formula  symmetry  system  measured  theory  computed bandgap [eV]
monoclinic RbHI2  C2/c, #15  keeping the CsHI2 lattice  -  DFT-LDA  3.41
tetragonal Zn2AsBr  I-42d, #122  -  -  HSE06 hybrid DFT  2.17
monoclinic Ca6SeTeS4  C2, #5  -  -  r²SCAN+D3(BJ)-ATM  2.35
Ru3PtAl4  Pmmm  -  -  HSE06 hybrid DFT  0.00
hexagonal PdSn  P6_3/mmc, #194  -  PdSn (B31, Pnma): band gap 0 eV (a metal, no gap)  HSE06 hybrid DFT  0.00
rhombohedral Be3CdZn3Te7  R3m, #160  -  -  HISS  2.63
monoclinic BaSrBi10  C2/m, #12  -  -  vdW-DF2  0.00
tetragonal PbSn4SeTe4  I4mm, #107  (100) plane strained biaxially by +3%  -  DFT (PBEsol)  0.00
LaHSe2  P21/m  on the lattice of LaHS2  -  HSE06 hybrid DFT  2.42
orthorhombic Zr4N4At3Br  Fmm2, #42  -  -  DD-PBE0  1.77
Zn3S2Se  I-4m2  -1.5% biaxial strain in the (100) plane, other dimensions held  -  HSE06 hybrid DFT  3.04
InGaSSe  R3m  -  -  HSE06+D3(BJ)  1.45
rhombohedral Ba2CdCu  R3m, #160  keeping the Ba2AgCu lattice  -  HISS  0.00
YNi3Mn2  P6/mmm  -  -  DFT-LDA  0.00
monoclinic CsRbAu2Te2Se4  C2, #5  uniaxial strain ∥ [100]: +1%  -  HSE06 hybrid DFT  1.74
BaMgZrSe4  P4/nbm  +2.4% biaxial strain in the (001) plane, other dimensions held  -  DSH  4.22